Calculated properties

formula  symmetry  system  method  remark  result
NbO  Pm$\bar{3}$m  point defect Al$_{\mathrm{Nb}}$, 1 in 12  DFT (PBEsol)  -  average DOS within approximately ±0.4 eV of the Fermi level 0.359 states/eV per atom
ZrNbMn$_4$  F$\bar{4}$3m  point defect Ti$_{\mathrm{Nb}}$, 1 in 4  DFT (PBEsol)  -  average DOS within approximately ±0.4 eV of the Fermi level 1.317 states/eV per atom; spin polarization P close to the Fermi level 13.97 %; M$_{tot}$ per cell 10.7 μ_B; maximum atom-resolved spin moment 0.780 μ_B
SiGe$_2$Sb$_3$Te$_9$  Cm  -  N12  -  average DOS within approximately ±0.4 eV of the Fermi level 0.486 states/eV per atom
La$_2$Au$_3$Al$_4$Ge  P$\bar{4}$m2  -  optB88-vdW  -  average DOS within approximately ±0.4 eV of the Fermi level 0.416 states/eV per atom
ScHf$_3$Al$_8$  P3m1  -  r2SCAN+SOC  -  average DOS within approximately ±0.4 eV of the Fermi level 0.380 states/eV per atom
Y$_4$PSe$_2$S  P2/m  point defect As$_{\mathrm{P}}$, 1 in 4  HSE06 hybrid DFT  -  average DOS within approximately ±0.4 eV of the Fermi level 0.316 states/eV per atom
Zr2TiC3  I4/mmm  neutral Zr vacancy, 30-atom cell  DFT (PBEsol)  -  average DOS within approximately ±0.4 eV of the Fermi level 0.280 states/eV per atom
HfZrNb2N4  P-6m2  -  DFT (PBEsol)  -  average DOS within approximately ±0.4 eV of the Fermi level 0.364 states/eV per atom
YZn$_6$Ga$_2$  P4/mmm  -  r2SCAN meta-GGA  -  average DOS within approximately ±0.4 eV of the Fermi level 0.222 states/eV per atom
TiWCoPt  Pmmm  point defect Sc$_{\mathrm{Ti}}$, 1 in 8  r2SCAN+SOC  -  average DOS within approximately ±0.4 eV of the Fermi level 0.828 states/eV per atom
Nb$_3$WMo$_4$  P4/mmm  point defect Bi$_{\mathrm{W}}$, 1 in 4  r2SCAN meta-GGA  -  average DOS within approximately ±0.4 eV of the Fermi level 0.657 states/eV per atom
Zr$_2$TaS$_6$  -  neutral point defect V$_{\mathrm{Zr}}$ in a sheet, 27-atom cell  rev-vdW-DF2  doubtful  average DOS within approximately ±0.4 eV of the Fermi level 0.385 states/eV per atom
Cu$_9$Zn$_2$Ge  P4/mmm  -  HSE06 hybrid DFT  -  average DOS within approximately ±0.4 eV of the Fermi level 0.214 states/eV per atom
Co2HfGe2  Fmmm  -  HSE06 hybrid DFT  -  average DOS within approximately ±0.4 eV of the Fermi level 0.325 states/eV per atom
Pt$_3$In  C2/m  -  DFT (PBEsol)  -  average DOS within approximately ±0.4 eV of the Fermi level 0.630 states/eV per atom
TiCr$_6$P$_4$  P$\bar{6}$m2  point defect As$_{\mathrm{P}}$ (6-fold site), 12.5% As  vdW-DF  -  average DOS within approximately ±0.4 eV of the Fermi level 0.967 states/eV per atom
TiTa$_2$VSi$_8$  C2  -  r2SCAN+SOC  -  average DOS within approximately ±0.4 eV of the Fermi level 0.423 states/eV per atom
CoPtSe$_4$  -  neutral point defect Se$_{\mathrm{Co}}$ in a sheet, 36-atom cell  HSE06 hybrid DFT  -  average DOS within approximately ±0.4 eV of the Fermi level 0.289 states/eV per atom
Nb4NiPt  P4mm  -  DFT (PBEsol)  -  average DOS within approximately ±0.4 eV of the Fermi level 0.862 states/eV per atom; Voigt–Reuss–Hill shear modulus 57.90 GPa; Hill Young's modulus E$_H$ 158.8 GPa; energy relative to the composition-weighted average of Nb$_2$Pt and Nb$_2$Ni in their P4/nmm forms -9.796 meV atom⁻¹; Hill-averaged Poisson ratio 0.371; longitudinal acoustic velocity (polycrystalline average) 5.113 km/s
Ti$_5$VN$_3$  Cmmm  point defect C$_{\mathrm{N}}$ (site 4 of 4), 1 in 12  SOGGA11  -  average DOS within approximately ±0.4 eV of the Fermi level 0.582 states/eV per atom
hexagonal Ta$_2$N  P$\bar{3}$1m  point defect B$_{\mathrm{N}}$ (site 2 of 2), 1 in 9  r2SCAN+SOC  -  average DOS within approximately ±0.4 eV of the Fermi level 0.297 states/eV per atom
Au3Mg4  Fmmm  -  DFT (PBEsol)  -  average DOS within approximately ±0.4 eV of the Fermi level 0.316 states/eV per atom
Sc4SbBi3  P2/c  -  DFT-LDA  -  average DOS within approximately ±0.4 eV of the Fermi level 0.221 states/eV per atom
Ta7WC4  Pm  neutral C interstitial, 24-atom cell  HSE06 hybrid DFT  -  average DOS within approximately ±0.4 eV of the Fermi level 0.271 states/eV per atom
Al4Zr2C5  C2/m  -  r2SCAN+SOC  -  average DOS within approximately ±0.4 eV of the Fermi level 0.153 states/eV per atom
quadruple perovskite LaCr$_4$Cu$_3$O$_{12}$  -  point defect N$_{\mathrm{O}}$, 1 in 24  r2SCAN+rVV10  doubtful  average DOS within approximately ±0.4 eV of the Fermi level 0.308 states/eV per atom; spin polarization P close to the Fermi level 65.92 %; M$_{tot}$ per cell 13 μ_B; maximum atom-resolved spin moment 2.046 μ_B
CoPd2Ni  Cmmm  Zn substituting for Ni, 1 in 8  r2SCAN meta-GGA  doubtful: the cell isn't fully relaxed  average DOS within approximately ±0.4 eV of the Fermi level 0.888 states/eV per atom; spin polarization P close to the Fermi level -68.59 %; M$_{tot}$ per cell 27.79 μ_B; maximum atom-resolved spin moment 2.215 μ_B
InGa$_2$  Fd$\bar{3}$m  -  HSE12s  doubtful  average DOS within approximately ±0.4 eV of the Fermi level 0.443 states/eV per atom
CdRh$_4$Zn$_2$Ge  P4/mmm  -  DFT-LDA  -  average DOS within approximately ±0.4 eV of the Fermi level 0.383 states/eV per atom
MnAu5Cu  P4/mmm  neutral C interstitial, 28-atom cell  r2SCAN meta-GGA  -  average DOS within approximately ±0.4 eV of the Fermi level 0.312 states/eV per atom; spin polarization P close to the Fermi level -3.08 %; M$_{tot}$ per cell 17.37 μ_B; maximum atom-resolved spin moment 4.436 μ_B
Zr$_2$InN  P6$_3$/mmc  -  DFT-LDA  -  average DOS within approximately ±0.4 eV of the Fermi level 0.400 states/eV per atom
HfWRuC  P$\bar{6}$m2  neutral point defect V$_{\mathrm{W}}$, 32-atom cell  r2SCAN meta-GGA  -  average DOS within approximately ±0.4 eV of the Fermi level 0.552 states/eV per atom